Compound & Space group & System & Theory & Remark & Result \\
\hline
TiCo2Ni & P4/mmm & - & GGA-PBEsol & - & density 8.360 g/cm³; mean distance to the nearest neighbour 2.506 Å; lattice constant a 3.550 Å; lattice constant c 3.537 Å; mean distance from the Ti site to its 12 nearest neighbours 2.507 Å \\
SnSSe & P2$_1$/m & +1.6% (100) biaxial strain & B3PW91 & - & calculated smallest direct gap 1.970 eV \\
Pb$_3$Si$_3$N$_8$ & R3 & - & PBE+D3 & - & volume 13.3 Å³ per atom \\
Si$_2$CN$_4$ & Aea2 & biaxially strained by +2.4% in the (001) plane, cell otherwise fixed & HSE06@PBE & - & calculated band gap 5.72 eV \\
CdMn$_3$Se$_4$ & P3m1 & +1.6% (0001) biaxial strain & PBE0 & - & calculated band gap 2.29 eV \\
In$_3$GaS$_6$ & R3 & - & r²SCAN & - & calculated smallest direct gap 1.128 eV \\
WTe$_2$ & - & 2D sheet & GGA-PBEsol & - & electron affinity 3.55 eV \\
Pd3Nb2Se8 & Pbam & +1% biaxial strain in the (001) plane & PET-MAD-S 1.6 (machine-learned potential) & - & volume 24.1 Å³ per atom \\
Al$_2$InGa$_3$As$_6$ & P31m & +1.6% (0001) biaxial strain & r²SCAN & - & hole mass (harmonic mean over directions) 0.173 m_e; energy relative to the unstrained cell 6.017 meV/atom; mean in-plane stress, positive in tension 2.474 GPa \\
cuprite-type Ag$_2$O & - & +0.8% (001) biaxial strain & MACE-MPA-0+D3(BJ) (machine-learned potential) & - & energy relative to the unstrained cell 0.038 meV/atom; mean in-plane stress, positive in tension 0.043 GPa \\
zinc-blende CdS & - & ε = +1.5% along [111], all other strain components zero & GGA-PBE & - & energy relative to the unstrained cell 1.354 meV/atom; uniaxial stress, positive in tension 1.319 GPa \\
LiTl$_2$InF$_6$ & Fm$\bar{3}$m & +1% [001] uniaxial strain & GGA-PBE & without LO-TO splitting & highest zone-center phonon frequency 451 cm⁻¹ \\